{"compound": "Cl8FeTl5", "space_group": "F-43m", "method": "r²SCAN+U+rVV10", "distance between the nearest iron and chlorine atoms [Å]": 2.21, "distance between the nearest thallium and chlorine atoms [Å]": 2.97}
{"compound": "MoS2SeTeW", "space_group": "P3m1", "method": "r²SCAN+rVV10", "distance between the nearest molybdenum and sulfur atoms [Å]": 2.43, "distance between the nearest tungsten and sulfur atoms [Å]": 2.43, "distance between the nearest tungsten and selenium atoms [Å]": 2.53, "distance between the nearest molybdenum and tellurium atoms [Å]": 2.68}
{"compound": "Br6K2Ra", "space_group": "P-1", "method": "r²SCAN+rVV10", "Br–Br nearest-neighbor distance [Å]": 2.46, "distance between the nearest potassium and bromine atoms [Å]": 3.21, "distance between the nearest radium and bromine atoms [Å]": 3.27}
{"compound": "CuS2Sr", "space_group": "Cmcm", "method": "r²SCAN", "distance between the nearest copper and sulfur atoms [Å]": 2.22, "distance between the nearest strontium and sulfur atoms [Å]": 3.00}
{"compound": "Sc2CoP", "space_group": "Amm2", "method": "r²SCAN", "distance between the nearest cobalt and phosphorus atoms [Å]": 2.38, "distance between the nearest scandium and cobalt atoms [Å]": 2.69, "distance between the nearest scandium and phosphorus atoms [Å]": 2.70}
{"compound": "C2TbW", "space_group": "Pnma", "method": "r²SCAN", "distance between the nearest tungsten and carbon atoms [Å]": 2.03, "distance between the nearest terbium and carbon atoms [Å]": 2.47}
{"compound": "YFe3Ge2", "space_group": "C2/m", "method": "r²SCAN", "distance between the nearest iron and germanium atoms [Å]": 2.33, "distance between the nearest yttrium and germanium atoms [Å]": 2.94}
{"compound": "Cu3RhSr", "space_group": "Cmcm", "method": "r²SCAN", "Cu–Cu nearest-neighbor distance [Å]": 2.42, "Rh–Rh nearest-neighbor distance [Å]": 2.51, "distance between the nearest strontium and copper atoms [Å]": 3.03}